DFT results

Q: What does r2SCAN give for the (1 0 0) face of ScPdCu in No. 63 (8.5 Å film)?
A: The surface energy γ is 1.55 J m⁻².

Task: estimate the r2SCAN result for the (010) surface of Mg4La2NiAu in Amm2 (11.0 Å film).
Answer: surface energy γ 0.98 J m⁻²